DFT results

Compound & Space group & System & Method & Remark & Result \\
\hline
chlorine abstraction from adsorbed Al(CH$_{3}$CH(CH$_{2}$)CH$_{3}$)2Cl by the aluminum/rhodium-terminated (110) face of RhAl to leave Al(CH$_{3}$CH(CH$_{2}$)CH$_{3}$)2 and Cl on the surface & - & - & rev-vdW-DF2 & this method puts whole depositions too far uphill; an adsorbate has partly split & Δ$_{r}$E for separately adsorbed species -0.04 eV \\
Σ13 (111) twist grain boundary in fcc Ir & - & - & r²SCAN & not checked against measurements & work of separation, W$_{sep}$ 4.16 J/m² \\
CH$_{3}$C(C)CHC(C)CH$_{3}$ on N-precovered Ru(0001) (3.9 N/nm²) & - & lateral cell area: 1.02 nm² & rev-vdW-DF2 & the layer rearranges into a higher form than its reference, and a lower one may exist; the search may have missed a lower arrangement of the layer & net charge of the adsorbed species by Bader analysis -0.85 e; Δφ on adsorption -0.88 eV; highest harmonic vibrational frequency of the adsorbate 3028 cm-1 \\
HF-adsorbed GaAs(110) (surface density 0.7 HF nm⁻², no preadsorbed species) & - & A = 1.35 nm² per surface cell & r²SCAN+rVV10 & - & avg. Bader partial charge prior to modification, surface As binding 1 added H -0.63 e; q_As from Bader analysis, averaged over surface As with 1 bonded added H, after modification -0.30 e; initial mean bond distance to back-bonded Ga neighbours, intact bonds, for surface As that takes up 1 added H 2.435 angstrom; final mean length of surviving As–Ga back bonds at surface As coordinated by 1 added H 2.477 angstrom \\
amorphous Ga-Zn-O with Ga:Zn = 1:5 & - & Ga atom (neighbours O at 1.84, 1.90, 1.93, 1.93 and 2.18 Å; nearest metal Ga at 2.86 Å; 3.8 Å from the defect) at an O vacancy (charge +1; the missing O was bonded to 1 Ga and 3 Zn; nearest metals Ga at 1.7 Å, Zn at 1.9 Å, Zn at 2.5 Å, Zn at 2.7 Å and Ga at 3.2 Å) & r²SCAN & not checked against measurements; a learned potential made the glass; this method's Ga and In couplings were 30 to 70% too small in two measured radicals; the isotropic part lacks core polarization; this form is never the stable one in HSE06 & isotropic hyperfine parameter for ⁶⁹Ga 25.8 MHz; principal hyperfine parameter A$_{ii}$(⁶⁹Ga), smallest by absolute value 23.3 MHz; principal value of A(⁶⁹Ga) with the second-largest magnitude 23.4 MHz; ⁶⁹Ga HFC tensor principal value of greatest magnitude 30.7 MHz \\
a Si dangling bond (backed by two N and one O) with B in place of the Si near the interface of SiO2 on Si3N4 & - & 0.7 Å into the amorphous Si3N4 from interface 2 & r²SCAN & one site in one model; shallow levels aren't counted & equilibrium charge state over the entire bandgap of amorphous Si$_{3}$N$_{4}$ 0.00 e \\
surface reaction Mo(NH$_{2}$)F$_{3}$(ads) → Mo(HF)(NH)F$_{2}$(ads) on Mo/N-terminated β-Mo$_{2}$N(001) & - & - & optB88-vdW//rev-vdW-DF2 & this method puts whole depositions too far uphill & Δ$_{r}$E for separately adsorbed species 2.17 eV \\
hydroxylated rutile SnO2(110), with 4.7 terminal OH and 4.7 bridging OH per nm² & - & full inhibitor layer of butanethiol (bound by BuSH + OH* → C4H9S* + H2O), surface cell area 1.29 nm², 3.1 molecules nm⁻² & r²SCAN+rVV10 & this layer may not form & ⟨d(S–Sn)⟩ for bonds to the surface 2.48 angstrom; mean charge of a molecule's largest adsorbed fragment from Bader analysis -0.42 e; shift in the slab cell's dipole moment on inhibitor coverage, relative to the uninhibited surface (positive end towards vacuum counted as positive) 0.38 e Å \\
elementary step AlH$_{3}$I* + * → AlH$_{3}$* + I* on Al$_{3}$Ti(110) with Al termination & - & - & harmonic transition-state theory on optB88-vdW//rev-vdW-DF2 & the same calculation in rev-vdW-DF2 missed its lab check on barriers & log10(k$_{f}$/s⁻¹) at 200 °C 9.7; log10(k$_{f}$/s⁻¹) at 300 °C 10.2; log10(k$_{f}$/s⁻¹) at 400 °C 10.5; log10 of the reverse rate constant in s⁻¹ at 300 °C, per site at unit coverages 9.8 \\
amorphous In-Ga oxide (In:Ga = 1:5) & - & Ga atom (with a share of the trapped electrons; neighbours O at 1.86, 1.88 and 1.91 Å; nearest metal Ga at 2.43 Å; 3.22 Å from the defect) at an O vacancy holding one H (charge -1; as H on metal; the missing O was bonded to 3 Ga; nearest metals Ga at 1.9 Å, Ga at 2.0 Å, Ga at 2.6 Å, Ga at 3.2 Å and Ga at 3.4 Å) & LAK ΔSCF on r²SCAN geometries & not checked against measurements; a learned potential made the glass; metals trap two of the electrons, and in HSE06 such forms are almost never as stable as charge +1; without the cell's charged background, about 0.2 eV higher per unit of positive charge & Ga 2p core-level binding energy shift relative to the Ga average in the defect-free film -0.85 eV \\
cubic titanium carbide & - & point defect $\mathrm{Va_{C}}$ & r²SCAN & not checked against measurements & trace of the relaxation volume tensor 0.7 Å^3; slope of the defect formation energy versus biaxial strain in the (001) plane (tensile positive) -16 meV/%; ∂E$_{form}$/∂ε for [100] uniaxial loading with free lateral relaxation, tensile strain positive -7 meV/% \\
Al$_{2}$Ti & No. 65 & 0.2 atomic percent excess titanium, in the setting with a shorter than b & RPBE + dilute-defect thermodynamics & the same calculation in r2SCAN missed its lab check on diffusion in compounds; a lower path may exist; may not be converged with the cell's size & Q$_{eff}$ (Ti interstitial, ∥ c, 300 °C), formation plus migration 4.46 eV \\
gas-phase reaction SeH(NH2) → Se + NH3 & - & - & PBE0-D3(BJ) & not checked against measurements & enthalpy of reaction at 298 K 109.1 kJ/mol; reaction entropy at a temperature of 298 K and a pressure of 1 bar 110 J/(mol K) \\
Ga substituting for Zn at the 180° domain wall on (21$\bar{3}$0) in wurtzite ZnO & - & an IDB* broken by a kink at every 2.5 cells, which steps forward by shifting these kinks along, carrying one defect of charge +1 on every 89 Å² of wall & LDA on r²SCAN+rVV10 geometries & not checked against measurements & energy barrier for moving the defect-free domain wall over the same wall area 0.524 eV \\
α-Al2O3 & R-3c & interstitial C, net spin 1 μB at charge +3 and 0 μB at charge +2 & r²SCAN & the same atoms are lower as another defect & mass-weighted structural difference ΔQ = (Σ m$_{i}$ ΔR_i²)^½ between charge states +3 and +2 3.20 amu^½ Å; ΔR$_{max}$ between charge states +3 and +2 0.40 angstrom \\
Cu(111) (clean surface) & - & reaction [C6H6N]* + CoCp2 → C5H5* + [C6H6N]Co(C5H5) (CoCp2 = bis(cyclopentadienyl)cobalt) at a full inhibitor layer of aniline (bound by aniline → C6H6N* + ½ H2; 5.4 per nm²), less one molecule per cell,, at a gas pressure of 10 Pa, in a 1.48 nm² simulation cell & transition-state theory on optB88-vdW//r²SCAN+rVV10 & not checked against measurements; a lower path may exist; an inhibitor lifts off the surface, over an unknown barrier; from a constrained structure, not a true saddle; the final products' energy is unknown; with estimated vibrations & log10(net TOF / s⁻¹) at 150 °C, without competing reactions -41.0; log10(net TOF / s⁻¹) at 250 °C, without competing reactions -33.5; log10(net TOF / s⁻¹) at 350 °C, without competing reactions -28.3 \\